[DFT (PBEsol)] interfacial diffusion of Zn at the Cu(111)/TaN(0001) coincidence interface with Ta-terminated WC-type TaN, surface cell ratio 4:3, misorientation 30°, ε1 = -0.6% and ε2 = -0.6% in TaN (remark: the same calculation in r2SCAN missed its lab check; an idealized interface; may depend on the cell's width): diffusion activation energy along [-101], including any defect formation = 1.31 eV, diffusion activation energy along [1-21], including any defect formation = 1.31 eV, activation energy in the easiest direction minus the bulk value = -0.70 eV, activation enthalpy of s·δ·D_gb relative to volume diffusion, lowest-energy direction = -0.73 eV
[PBEsol on HSE06 geometries] ordered Hf0.5Zr0.5O2 [Pc, No. 7], H interstitial neighboring Y on the Zr site, polar orthorhombic phase, Hf and Zr in alternate (001) planes, charge -1, spin 1/2, about C1 symmetry, nucleus: Hf with 7 O at 2.04 to 2.28 Å and 1 H at 2.40 Å, 3.38 Å from the atom with the most spin (remark: hardly checked against measurements for such a metal; this charge is never the stable one; the isotropic part lacks core polarization): isotropic component of the ¹⁷⁷Hf hyperfine tensor = -6.11 MHz, ¹⁷⁷Hf anisotropic hyperfine parameter b (A∥ = a + 2b) = 1.18 MHz
[HSE06 hybrid DFT] hexagonal lanthana, Pd interstitial, in the lowest-energy configuration along its migration path (remark: a rival form or path lies close; not checked against measurements): trace of the relaxation volume tensor for q = +2, E_F at the VBM = 21.9 Å³, relaxation volume in charge state +2 with the Fermi level at the conduction band minimum = 23.5 Å³
[r2SCAN ΔSCF] amorphous Ga-Zn mixed oxide with a molar Ga-to-Zn ratio of 5:1, O atom (of those within 4 Å) whose 1s level changes most at an O vacancy (charge 0) (remark: not checked against measurements; a learned potential made the glass; some sites include a lasting rearrangement of the glass): average O 1s chemical shift from the mean oxygen binding energy in the defect-free film (32 sites) = -0.38 eV, O 1s chemical shift with respect to the average O 1s binding energy in the defect-free film, lowest of 32 sites = -1.35 eV, XPS binding-energy shift of O 1s from the oxygen average in the defect-free film (highest value among 32 sites) = 0.45 eV, O 1s binding energy shift scatter (1σ, 32 sites) = 0.52 eV, mean O 1s binding energy of the 3 sites bound to 2 Ga minus that of all O atoms in the defect-free film = -0.98 eV, O 1s core-level binding energy shift relative to the O average in the defect-free film, averaged over the 14 sites bonded to 2 Ga and 1 Zn = -0.29 eV